First-principles data

SiMe2Cl2 adsorbed on Ru(0001), with a quarter layer of O in hcp hollows (2×2), 0.99 intact molecules per nm² / r²SCAN+rVV10 (remark: at best metastable, as a reacted form is lower in r2SCAN+rVV10) / surface preparation energy (distortion to the adsorption geometry): 0.03 eV / ΔE<sub>def</sub> of the adsorbate: 0.08 eV / ΔE<sub>int</sub> of the deformed adsorbate and slab: -1.06 eV / nonlocal correlation contribution to the adsorption energy (dispersion): -0.49 eV
isolated neutral Ru–Xe diatomic system, lowest-energy electronic solution found, head-on encounter, energy as E<sub>CM</sub> / scalar-relativistic PBE0 (remark: not checked against measurements) / distance of closest approach r<sub>0</sub> at E = 1 eV: 2.338 angstrom / distance of closest approach r<sub>0</sub> at E = 3 eV: 2.061 angstrom / distance of closest approach r<sub>0</sub> at E = 10 eV: 1.790 angstrom / distance of closest approach r<sub>0</sub> at E = 30 eV: 1.528 angstrom / distance of closest approach r<sub>0</sub> at E = 100 eV: 1.239 angstrom / distance of closest approach r<sub>0</sub> at E = 300 eV: 0.979 angstrom
polar o-phase of HfO<sub>2</sub> (Pca2_1) with Sn substituting 6.25% of the cations and 1.56% of the O sites left vacant without charge compensation, zero stress, single Hf<sub>30</sub>Sn<sub>2</sub>O<sub>63</sub> SQS cell, homogeneous polarization switching with polar and spacer layers interchanged / DFT (LDA) (remark: not checked against measurements) / barrier height for polarization switching: 119.6 meV per formula unit / reaction energy of polarization switching, E<sub>final</sub> − E<sub>initial</sub>, without dopant rearrangement: 20.5 meV per formula unit / P<sub>s</sub> = ΔP/2 along the c axis: 53.8 μC/cm²
As dangling bond (backed by one Al, one Ga and one In) with added OH near the interface of Al2O3 on As-terminated In0.5Ga0.5As(001), in In<sub>0.5</sub>Ga<sub>0.5</sub>As, 0.8 Å from the lower As-terminated In<sub>0.5</sub>Ga<sub>0.5</sub>As(001)/Al<sub>2</sub>O<sub>3</sub> interface (no. 2) / DFT-r2SCAN (remark: one site in one model; a lower structure may be missing; the passivant doesn't stay bonded at the defect; the defect moves or rebonds away from this site; the same calculation in HSE06 missed its lab check) / -1/-2 trap level above the In<sub>0.5</sub>Ga<sub>0.5</sub>As valence band edge: 0.19 eV
gas-phase dissociative electron attachment e⁻ + PHEt → PEt + H⁻ / ωB97M-V//ωB97X-D3(BJ) (remark: not checked against measurements) / 0 K thermochemical threshold energy: 2.50 eV
wurtzite-type Al<sub>0.75</sub>Sc<sub>0.25</sub>N containing 4.17 at.% substitutional arsenic on an anion basis, stress-free, Al<sub>36</sub>Sc<sub>12</sub>N<sub>46</sub>As<sub>2</sub> SQS supercell, one configuration / r²SCAN+rVV10 / As effective coordination number: 4.3 / mean As bond length: 2.402 angstrom
bixbyite (Ia-3) Y<sub>2</sub>O<sub>3</sub> with a hydroxylated (111) face carrying bridging OH at an areal density of 3.1 nm⁻², surface Y atom (bonded to 6 O, and to Cl of the adsorbate; 1.2 Å below the adsorbate-free surface's top heavy atom) beside the adsorbed product of the step O-H* + HfCl4 → O-HfCl3* + HCl, adsorbate coverage of 0.52 per nm² / PBEsol ΔSCF on r²SCAN+rVV10 geometries (remark: its lab check passed, but had no case like this; its calibration, in a metal, may not carry over; the product may have lower forms; less sure for a transition metal in a compound) / binding energy E<sub>b</sub> of the yttrium 3d5/2 level with respect to the vacuum level of the surface without adsorbates (calibrated to one measured line): 160.54 eV
NiSi2 [Fm-3m], Cu on Si's site / r²SCAN + defect scattering theory (remark: not checked against measurements; the real crystal may never be dilute in its defects) / residual resistivity per atomic percent in the dilute limit: 8.52 μΩ cm per at.%
the reaction Mo(HN(CH3)2)(N(CH3)2)N* → Mo(N(CH3)2)N* + HN(CH3)2* on Mo/N-terminated β-Mo2N(001) / harmonic transition-state theory on r²SCAN+rVV10//rev-vdW-DF2 (remark: the same calculation in rev-vdW-DF2 missed its lab check on barriers) / log10(k<sub>f</sub>/s⁻¹) at 200 °C: 2.9 / log10(k<sub>f</sub>/s⁻¹) at 300 °C: 4.8 / log10(k<sub>f</sub>/s⁻¹) at 400 °C: 6.1 / log₁₀(k_−1/s⁻¹), reverse step, per site with θ = 1 for each reacting adsorbate, T = 300 °C: 3.6
hydroxylated (101) surface of α-cristobalite SiO<sub>2</sub>, 4.9 OH nm⁻², all single silanols, reaction B-O-H* + HfCl4 → B-O-HfCl3* + HCl (next cycle's ligand exchange; following O-H* + BCl3 → O-BCl2* + HCl and then O-BCl2* + H2O → O-BCl(OH)* + HCl and then O-BCl(OH)* + H2O → O-B(OH)2* + HCl; the grafted B is bonded to one O of the surface), surface supercell of 1.63 nm² / r²SCAN+rVV10 (remark: not checked against measurements) / ΔE<sub>ads</sub> before reaction (negative if bound): -1.11 eV / reaction energy with both reactants and products at infinite separation: -0.09 eV / E<sub>rxn</sub> at the most stable site found (separated products vs. separated reactants): -0.35 eV / energy of the adsorbed products relative to the separated reactants, before desorption: -0.68 eV / desorption energy E<sub>des</sub> (gaseous product): 0.59 eV
gaseous AlMe3(OMe2), name: (dimethyl ether)trimethylaluminium / PBE0-D3(BJ)//ωB97X-D3(BJ) (remark: not checked against measurements) / vertical ionization energy: 8.63 eV / adiabatic IP: 7.70 eV / EA_ad (anion is a loosely bound fragment complex): 0.60 eV / VDE of the anionic complex of weakly interacting fragments: 3.74 eV
O vacancy with added F near the amorphous Al<sub>2</sub>O<sub>3</sub>/amorphous InGaZn<sub>4</sub>O<sub>7</sub> interface, 2.2 Å deep in a-InGaZn<sub>4</sub>O<sub>7</sub>, measured from interface 1 / DFT-r2SCAN (remark: one site in one model; a lower structure may be missing; not checked against measurements) / DFT reaction energy of passivation against F<sub>2</sub> molecules, E<sub>F</sub> at mid-gap in amorphous InGaZn<sub>4</sub>O<sub>7</sub> (negative values exothermic): -4.81 eV / E<sub>reaction</sub> (passivation by HF, −1/2 H<sub>2</sub>) at E<sub>F</sub> = E<sub>midgap</sub> of a-InGaZn<sub>4</sub>O<sub>7</sub>, negative for exothermic: -1.99 eV
magnesium monoxide, hydrogen interstitial, global-minimum configuration found for each charge state / DD-r²SCAN (remark: not checked against measurements) / ΔV<sub>rel</sub> (q = +1, E<sub>F</sub> = E<sub>V</sub>): 4.5 Å^3 / relaxation volume ΔV<sub>rel</sub> of the +1 charge state, Fermi energy at the conduction band edge: 14.8 Å^3 / slope of defect formation energy vs. (001) biaxial tensile strain, charge state +1, Fermi level at VBM: -71 meV/% / lowest slope of formation energy vs. tensile strain among defect orientations, uniaxial stress along [110], charge +1, Fermi level at the valence band maximum: -53 meV/% / max ∂E<sub>form</sub>/∂ε for [110] uniaxial stress, tension positive, maximum taken over orientations, charge state q = +1, ε<sub>F</sub> = VBM: -14 meV/%
Σ5 (310)[001] symmetric tilt grain boundary in bcc Ta / PBEsol with spin–orbit coupling + Landauer transport (remark: the same calculation in r2SCAN missed its lab check) / resistance-area product: 1.23 fΩ m² / mean electron reflection probability: 68.8 % / areal Landauer conductance: 0.5598 ×10¹⁵ S/m²
gas-phase reaction [Zn(OiPr)2]2 → 2 Zn(OiPr)2 / ωB97M-V//PBE0-D3(BJ) (remark: not checked against measurements) / heat of dissociation at 298 K: 178.9 kJ mol⁻¹ / Gibbs free energy of reaction at 298 K and 1 bar: 119 kJ mol⁻¹ / Gibbs free energy of reaction at 500 K and 1 bar: 76 kJ mol⁻¹ / Gibbs free energy of reaction at 700 K and 1 bar: 32 kJ mol⁻¹
Ge (Fd-3m) with Bi on 3.12% of the Ge sites (1.4×10²¹ cm⁻³), periodic array of neutral dopants, at the undoped r2SCAN lattice, no spin-orbit coupling, conduction band edge taken at L / TASK on r²SCAN geometries (remark: not checked against measurements) / shift of the valence band maximum on doping, referenced to the host atomic cores: -0.063 eV / spectral weight retained by the valence band edge: 98 % / projection of the VBM state onto Bi: 4.5 % / CBM energy of the doped crystal relative to the pristine CBM, after alignment at the host cores: -0.150 eV / spectral weight retained by the conduction band edge: 95 % / Bi-projected weight of the conduction-band edge: 3.7 %